Computed values

With TASK, we obtain for SrCa3Ag4 (Pmm2, #25) a mean density of states in a window of roughly ±0.4 eV centred on EF of 0.495 states/eV per atom.

With r2SCAN, we obtain for neutral antisite yttrium on the silver sublattice (Y(Ag)) in Y2Pd5Ag (I4/mmm, #139) (32-atom cell) a mean density of states in a window of roughly ±0.4 eV centred on EF of 0.277 states/eV per atom.

With PBEsol, we obtain for a neutral calcium-site vacancy (V(Ca)) in Ca2NiAuN (P4/mmm, #123) (30-atom cell) a mean density of states in a window of roughly ±0.4 eV centred on EF of 0.463 states/eV per atom.

With HSEsol, we obtain for neutral antisite ruthenium on the iron sublattice (Ru(Fe)) in ScRuFe2C (P4/mmm, #123) (30-atom cell) a mean density of states in a window of roughly ±0.4 eV centred on EF of 0.343 states/eV per atom, a spin polarization around the Fermi energy of -10.52 %, a net spin magnetization integrated over the cell of 22.81 μ_B and a highest spin moment of any atom of 2.664 μ_B.

Calculations on a copper-on-platinum substitution (Cu(Pt)) (site 1 of 3) in PtPdSi (Pm, #6) (1 in 12) with r2SCAN yield a mean density of states in a window of roughly ±0.4 eV centred on EF of 0.179 states/eV per atom.

With TM, we obtain for a neutral S vacancy (site 7 of 7) in Nb2Mo2S7Se (P3m1) (36-atom cell) a mean density of states in a window of roughly ±0.4 eV centred on EF of 0.385 states/eV per atom.

Calculations on Nb4CuSi (P4/mcc, #124) with r²SCAN+SOC yield a mean density of states in a window of roughly ±0.4 eV centred on EF of 0.830 states/eV per atom.

With HSE06, we obtain for V2CrMn (P4/mmm, #123) a mean density of states in a window of roughly ±0.4 eV centred on EF of 0.482 states/eV per atom.

Calculations on a sodium-on-strontium substitution (Na(Sr)) in Sr2N2I (P-1, #2) (1 in 12) with r2SCAN yield a mean density of states in a window of roughly ±0.4 eV centred on EF of 0.411 states/eV per atom.

Calculations on Zr2N2Te (P-3m1) with mBEEF yield a mean density of states in a window of roughly ±0.4 eV centred on EF of 0.104 states/eV per atom.

Calculations on Bi2Sb2Ga2Te9 (C2/m, #12) with rev-vdW-DF2 (remark: doubtful: the average over energy may be far from the value at the Fermi level itself, and can even change the other way) yield a mean density of states in a window of roughly ±0.4 eV centred on EF of 0.328 states/eV per atom.

With r²SCAN+rVV10, we obtain for Sc2In4Te3S5 (Pm, #6) a mean density of states in a window of roughly ±0.4 eV centred on EF of 0.309 states/eV per atom.